First-principles data

Formula  Symmetry  Case  Theory  V/N [Å^3/atom]
monoclinic Pd8SbP2  C2/m, No. 12  -  LDA  14.8
tetragonal Nb2Mg  I4/mmm, No. 139  -  PET-OMAD-S (machine-learned potential)  18.8
monoclinic CH5NS2  Pc, No. 7  pressurized to 4 GPa  rVV10  10.8
W2Rh4CuNi  P4/nmm  -  PBEsol  13.4
trigonal Zr2N2Te  P-3m1, No. 164  -  PBEsol  16.4
tetragonal CaPdPtGe2  I-4m2, No. 119  -  MACE-MPA-0 (machine-learned potential)  19.1
Au2Cu3NiBi2  Amm2  -  HSE06  17.5
Ti4AlC2O  P-6m2  -  AM05  11.6